Calculated properties

Calculations on ZnHg₃STe₃ (#25) with PET-OMAD-S (machine-learned potential) yield a lowest optical phonon at the zone centre (negative if imaginary) of 11.71 cm⁻¹.
Calculations on PdO₂F (#20) with DFT (r2SCAN) yield a lowest optical phonon at the zone centre (negative if imaginary) of 127.0 cm⁻¹.
With PET-MAD-S 1.6 (machine-learned potential), we obtain for Na₂MgBr₂Cl₂ (#139) a lowest optical phonon at the zone centre (negative if imaginary) of -62.84 cm⁻¹.
Calculations on NiCr2TiO6 (R3) with rigid-ion Morse (force field) yield a lowest optical phonon at the zone centre (negative if imaginary) of 198.8 cm⁻¹.
With MACE-MPA-0 (machine-learned potential), we obtain for YLuLa₂O₆ (#164) a lowest optical phonon at the zone centre (negative if imaginary) of -119.1 cm⁻¹.
With MACE-MPA-0 (machine-learned potential), we obtain for MnRu₈Pt₂Pd (#38) (remark: not the ground state) a lowest optical phonon at the zone centre (negative if imaginary) of 91.87 cm⁻¹.
With PET-OMAD-S+D3(BJ) (machine-learned potential), we obtain for C₁₂H₁₀N₂Te₂ (#1) (at 4.5 GPa) a lowest optical phonon at the zone centre (negative if imaginary) of 62.84 cm⁻¹.
Calculations on Mg₂PbHg₉S₆Te₆ (#8) with PET-OMAD-S (machine-learned potential) yield a lowest optical phonon at the zone centre (negative if imaginary) of 11.84 cm⁻¹.